{"compound": "tetragonal CdNi6Ta", "space_group": "#123", "system": "under biaxial strain of -3% in the (001) plane, other dimensions fixed", "method": "BEEF-vdW", "reflectance at 589 nm [%]": 62.69, "refractive index at 589 nm": 2.896, "extinction coefficient at 589 nm": 3.983, "refractive index at 193 nm": 1.147, "extinction coefficient at 193 nm": 1.961}
{"compound": "tetragonal ditantalum boride", "space_group": "#140", "system": "+3% equibiaxial strain in (001)", "method": "DFT (r2SCAN)", "reflectance at 589 nm [%]": 50.09, "refractive index at 589 nm": 3.957, "extinction coefficient at 589 nm": 2.672, "refractive index at 193 nm": 2.567, "extinction coefficient at 193 nm": 2.148}
{"compound": "orthorhombic Ni2PdPt2Co3", "space_group": "#47", "system": "[001] axis strained uniaxially by +2.4%", "method": "DFT (r2SCAN)", "reflectance at 589 nm [%]": 68.82, "refractive index at 589 nm": 2.654, "refractive index at 193 nm": 1.167, "extinction coefficient at 193 nm": 1.640}
{"compound": "cubic VCuO3", "space_group": "#204", "system": "-0.8% equibiaxial strain in (111)", "method": "DFT (PBEsol)", "reflectance at 589 nm [%]": 30.74, "refractive index at 589 nm": 1.658, "extinction coefficient at 589 nm": 1.584, "refractive index at 193 nm": 1.739, "extinction coefficient at 193 nm": 0.975}
{"compound": "trigonal Al3In3N5Sb", "space_group": "#156", "method": "DFT (PBEsol)", "reflectance at 589 nm [%]": 28.57, "refractive index at 589 nm": 1.865, "extinction coefficient at 589 nm": 1.495, "refractive index at 193 nm": 1.828, "extinction coefficient at 193 nm": 1.462}
{"compound": "tetragonal Cu5FeV2", "space_group": "#115", "method": "DFT (PBEsol)", "reflectance at 589 nm [%]": 59.54, "refractive index at 589 nm": 3.626, "extinction coefficient at 589 nm": 3.801, "refractive index at 193 nm": 1.513, "extinction coefficient at 193 nm": 1.348}
{"compound": "FeTi2Si2", "space_group": "C2/m", "system": "-1% biaxial strain in the (001) plane", "method": "DFT (PBEsol)", "reflectance at 589 nm [%]": 50.31, "refractive index at 589 nm": 3.053, "extinction coefficient at 589 nm": 2.855, "refractive index at 193 nm": 2.049, "extinction coefficient at 193 nm": 2.055}
{"compound": "Ti3Fe4Ga", "space_group": "P4/mmm", "method": "AM05", "reflectance at 589 nm [%]": 60.61, "refractive index at 589 nm": 4.611, "extinction coefficient at 589 nm": 3.917, "refractive index at 193 nm": 1.084, "extinction coefficient at 193 nm": 2.267}
{"compound": "tetragonal Ag2CaSe4", "space_group": "#88", "system": "under 1 GPa", "method": "DFT (PBEsol)", "reflectance at 589 nm [%]": 49.86, "refractive index at 589 nm": 2.042, "extinction coefficient at 589 nm": 2.653, "refractive index at 193 nm": 1.613, "extinction coefficient at 193 nm": 1.773}
{"compound": "InLuGe2O7", "space_group": "C2/m", "system": "on the lattice of InScGe2O7", "method": "DFT (PBEsol)", "reflectance at 589 nm [%]": 11.24, "refractive index at 589 nm": 2.009, "extinction coefficient at 589 nm": 0.000, "refractive index at 193 nm": 2.306, "extinction coefficient at 193 nm": 0.607}
{"compound": "monoclinic SnSi6C3Ge4", "space_group": "#8", "system": "[100] axis strained uniaxially by +1.5%", "method": "DFT (PBEsol)", "reflectance at 589 nm [%]": 54.54, "extinction coefficient at 193 nm": 2.404}
{"compound": "tetragonal Ni3PtGe2", "space_group": "#99", "method": "DFT (PBEsol)", "reflectance at 589 nm [%]": 53.41, "refractive index at 589 nm": 3.238, "extinction coefficient at 589 nm": 3.137, "refractive index at 193 nm": 1.687, "extinction coefficient at 193 nm": 2.005}
{"compound": "rhombohedral RuZr4", "space_group": "#166", "method": "SCAN", "reflectance at 589 nm [%]": 56.02, "refractive index at 589 nm": 3.697, "extinction coefficient at 589 nm": 3.401, "refractive index at 193 nm": 0.951, "extinction coefficient at 193 nm": 2.453}
{"compound": "trigonal LuYN2", "space_group": "#164", "system": "under 16 GPa", "method": "DFT (r2SCAN)", "reflectance at 589 nm [%]": 26.14, "refractive index at 589 nm": 2.803, "refractive index at 193 nm": 2.439, "extinction coefficient at 193 nm": 0.925}
{"compound": "orthorhombic Ti2NbZr3Ge4", "space_group": "#38", "system": "under biaxial strain of +1.6% in the (100) plane, other dimensions fixed", "method": "DFT (r2SCAN)", "reflectance at 589 nm [%]": 49.76, "refractive index at 589 nm": 3.413, "extinction coefficient at 589 nm": 2.775, "refractive index at 193 nm": 2.019, "extinction coefficient at 193 nm": 2.770}
{"compound": "CrIrTe", "space_group": "Cmcm", "method": "r2SCAN+D3(BJ)", "reflectance at 589 nm [%]": 55.32, "refractive index at 589 nm": 4.907, "extinction coefficient at 589 nm": 3.006, "refractive index at 193 nm": 1.531, "extinction coefficient at 193 nm": 1.883}
{"compound": "orthorhombic In2CuNaSe4", "space_group": "#39", "method": "DFT (PBEsol)", "reflectance at 589 nm [%]": 30.97, "refractive index at 589 nm": 2.746, "extinction coefficient at 589 nm": 1.371, "refractive index at 193 nm": 1.792, "extinction coefficient at 193 nm": 1.800}
{"compound": "tetragonal Ni3CoGe2", "space_group": "#99", "system": "fixed PtNi3Ge2 cell", "method": "DFT (PBEsol)", "reflectance at 589 nm [%]": 58.03, "refractive index at 589 nm": 2.957, "extinction coefficient at 589 nm": 3.539, "refractive index at 193 nm": 1.386, "extinction coefficient at 193 nm": 1.886}
{"compound": "trigonal Al2Ti6O", "space_group": "#164", "method": "WC", "reflectance at 589 nm [%]": 54.50, "refractive index at 589 nm": 2.998, "extinction coefficient at 589 nm": 3.220, "refractive index at 193 nm": 1.641, "extinction coefficient at 193 nm": 1.999}
{"compound": "ZrSi2", "space_group": "Cmcm", "method": "TPSS", "reflectance at 589 nm [%]": 53.89, "refractive index at 589 nm": 4.471, "extinction coefficient at 589 nm": 2.976, "refractive index at 193 nm": 1.512, "extinction coefficient at 193 nm": 2.997, "experimental value": "refractive index = 3.544"}
{"compound": "tetragonal LiSc2CSn", "space_group": "#123", "method": "DFT (r2SCAN)", "reflectance at 589 nm [%]": 40.61, "refractive index at 589 nm": 2.793, "extinction coefficient at 589 nm": 2.103, "refractive index at 193 nm": 1.237, "extinction coefficient at 193 nm": 1.635}
{"compound": "tetragonal ruthenium(IV) oxide", "space_group": "#136", "method": "DFT (r2SCAN)", "remark": "doubtful: two programs disagree under PBEsol", "reflectance at 589 nm [%]": 60.72, "extinction coefficient at 589 nm": 1.702, "extinction coefficient at 193 nm": 1.014}
{"compound": "NiGa2P3", "space_group": "Cm", "method": "DFT (PBEsol)", "reflectance at 589 nm [%]": 47.48, "refractive index at 589 nm": 1.331, "extinction coefficient at 589 nm": 2.169, "refractive index at 193 nm": 1.430, "extinction coefficient at 193 nm": 2.427}
{"compound": "MoSn2S2Se4", "space_group": "P3m1", "system": "at 3 GPa", "method": "r2SCAN+rVV10", "reflectance at 589 nm [%]": 29.04, "refractive index at 589 nm": 3.209, "extinction coefficient at 589 nm": 0.611, "refractive index at 193 nm": 2.188, "extinction coefficient at 193 nm": 2.345}
{"compound": "monoclinic tantala", "space_group": "#12", "system": "under 12 GPa", "method": "HSE06+BSE", "reflectance at 589 nm [%]": 16.10, "refractive index at 589 nm": 2.340, "experimental value": "Ta2O5 (phase not stated) at ambient pressure: refractive index = 2.28 (at 400 nm)"}
{"compound": "tetragonal Sn2ZnSe3", "space_group": "#139", "system": "fixed CdSn2Se3 cell", "method": "DFT (r2SCAN)", "reflectance at 589 nm [%]": 48.10, "refractive index at 589 nm": 4.480, "extinction coefficient at 589 nm": 2.121, "refractive index at 193 nm": 1.256, "extinction coefficient at 193 nm": 1.739}
{"compound": "tetragonal FeTa4P", "space_group": "#124", "system": "+2.4% equibiaxial strain in (001)", "method": "DFT-LDA", "reflectance at 589 nm [%]": 53.99, "refractive index at 589 nm": 4.199, "refractive index at 193 nm": 1.927, "extinction coefficient at 193 nm": 2.333}
{"compound": "monoclinic Ni3Sb4", "space_group": "#12", "system": "under 7.5 GPa", "method": "DFT (PBEsol)", "reflectance at 589 nm [%]": 60.25, "refractive index at 589 nm": 2.693, "extinction coefficient at 589 nm": 3.669, "refractive index at 193 nm": 1.124, "extinction coefficient at 193 nm": 2.584}
{"compound": "cubic SnFeCaSrO6", "space_group": "#216", "method": "DFT (r2SCAN)", "reflectance at 589 nm [%]": 17.54, "refractive index at 589 nm": 2.164, "extinction coefficient at 589 nm": 0.697, "refractive index at 193 nm": 1.995, "extinction coefficient at 193 nm": 0.690}
{"compound": "tetragonal Mo3Nb5", "space_group": "#123", "system": "under 20 GPa", "method": "DFT (PBEsol)", "reflectance at 589 nm [%]": 59.68, "refractive index at 193 nm": 0.994, "extinction coefficient at 193 nm": 3.110}
{"compound": "tetragonal GaAl4N4As", "space_group": "#119", "method": "DFT (PBEsol)", "reflectance at 589 nm [%]": 8.486, "refractive index at 589 nm": 1.789, "extinction coefficient at 589 nm": 0.202, "refractive index at 193 nm": 2.173, "extinction coefficient at 193 nm": 2.130}
{"compound": "Pd3ZnO6", "space_group": "Cmmm", "method": "mBJ", "reflectance at 589 nm [%]": 37.16, "refractive index at 589 nm": 4.021, "extinction coefficient at 589 nm": 0.620, "refractive index at 193 nm": 1.467, "extinction coefficient at 193 nm": 1.423}